Task: estimate the r2SCAN result for rhombohedral Pa₆NpN₁₂ in R3̄, No. 148.
Answer: electron density of states mass 20 m_e, effective density of conduction states at 300 K 2.3e+21 per cm³, distance to the next conduction band of its spin 0.00 eV, hole density of states mass 25 m_e, effective density of valence states at 300 K 3.1e+21 per cm³ and distance to the next valence band of its spin 0.32 eV

Q: What does r2SCAN+U give for KCuCo3O8 in C2/m?
A: The net magnetic moment is 0.08 μB per atom.

Task: estimate the r2SCAN+rVV10 result for rhombohedral TlIn₂NpBr₆ in R3, No. 146.
Answer: sizes of spin moments (with spin-orbit coupling, Np) 3.62 μB and net spin moment (with spin-orbit coupling) 3.88 μB per formula unit

Task: estimate the r2SCAN result for the 119Sn Mössbauer spectrum of tetragonal Sr₅Pt₂Sn in I4/mcm, No. 140.
Answer: isomer shift against CaSnO3 or SnO2 (Sn) 1.93 mm/s and quadrupole splitting (Sn) 0.01 mm/s

Task: estimate the r2SCAN+rVV10 result for AuTcBr6 in C2/m.
Answer: sizes of spin moments (with spin-orbit coupling, Au) 0.32 μB and sizes of spin moments (with spin-orbit coupling, Tc) 2.08 μB

Task: estimate the r2SCAN result for CaScIn in P63/mmc.
Answer: interband ε2 (0.5 eV) 15, interband ε2 (0.75 eV) 27, interband ε2 (1 eV) 35, interband ε2 (1.25 eV) 51, interband ε2 (1.5 eV) 30 and interband ε2 (2 eV) 17

Task: estimate the r2SCAN result for tetragonal YBi₂O₄Cl in P4/mmm, No. 123.
Answer: bulk modulus 77 GPa

Q: What does r2SCAN give for Zr4O in Pm-3m?
A: The interband ε2 (0.5 eV) is 38, the interband ε2 (0.75 eV) is 48, the interband ε2 (1 eV) is 35, the interband ε2 (1.25 eV) is 31, the interband ε2 (1.5 eV) is 30 and the interband ε2 (2 eV) is 29.